Calculated properties

With DFT (PBEsol), we obtain for a neutral Zn vacancy (site 4 of 8) in Zn2STe (P3m1) (48-atom cell) (remark: doubtful) a M_tot per cell of 0.343 μ_B and a max. atomic spin moment m_s of 0.056 μ_B.
Calculations on a Mn substitutional on Cd (Mn_Cd) in stannite copper cadmium germanium selenide (#121) (substitution level 1/4) with DFT (r2SCAN) yield a M_tot per cell of 5 μ_B and a max. atomic spin moment m_s of 4.430 μ_B.
With r2SCAN+rVV10, we obtain for a Hg substitutional on Al (Hg_Al) in La2ScAlO6 (lanthanum scandium aluminum oxide) (#14) (substitution level 1/4) a M_tot per cell of 1 μ_B and a max. atomic spin moment m_s of 0.272 μ_B.
Calculations on a S substitutional on Cl (S_Cl) in Rb2KRhCl6 (rubidium potassium rhodium chloride) (#164) (substitution level 1/18) with r2SCAN+rVV10 yield a M_tot per cell of 1 μ_B and a max. atomic spin moment m_s of 0.461 μ_B.
Calculations on an As substitutional on S (As_S) (site 3 of 4) in ordered Mg0.2Zn0.8S0.8Te0.2 (#160) (substitution level 1/16) with DFT (PBEsol) (remark: doubtful) yield a M_tot per cell of 0.344 μ_B and a max. atomic spin moment m_s of 0.034 μ_B.
Calculations on a neutral H interstitial in I (P2/c) (32-atom cell) with DD-RSH-CAM yield a M_tot per cell of 1 μ_B and a max. atomic spin moment m_s of 0.279 μ_B.
Calculations on a neutral Te vacancy in Cs2TeCl4I2 (I4/mmm) (36-atom cell) with DFT-LDA yield a M_tot per cell of 4 μ_B and a max. atomic spin moment m_s of 0.996 μ_B.
Calculations on an Er substitutional on Nb (Er_Nb) in wolframite-type scandium niobate (substitution level 1/4) with DFT (r2SCAN) yield a M_tot per cell of 5 μ_B and a max. atomic spin moment m_s of 3.185 μ_B.
Calculations on a Ti substitutional on Al (Ti_Al) (site 4 of 5) in ordered In0.375Al0.625P (#160) (substitution level 1/20) with hybrid DFT (HSE06) yield a M_tot per cell of 1 μ_B and a max. atomic spin moment m_s of 0.851 μ_B.
With WC, we obtain for a Sr substitutional on Ta (Sr_Ta) in 6H-Ba4Ta2O9 (#176) (substitution level 1/4) a M_tot per cell of 3 μ_B and a max. atomic spin moment m_s of 0.886 μ_B.
With MVS, we obtain for a neutral Pb interstitial in PbCo2F6 (P-31m) (27-atom cell) a M_tot per cell of 18 μ_B and a max. atomic spin moment m_s of 2.767 μ_B.
Calculations on an Ag substitutional on Fe (Ag_Fe) in L12 FePd3 (substitution level 1/8) with DFT (PBEsol) (remark: doubtful) yield a M_tot per cell of 29.66 μ_B.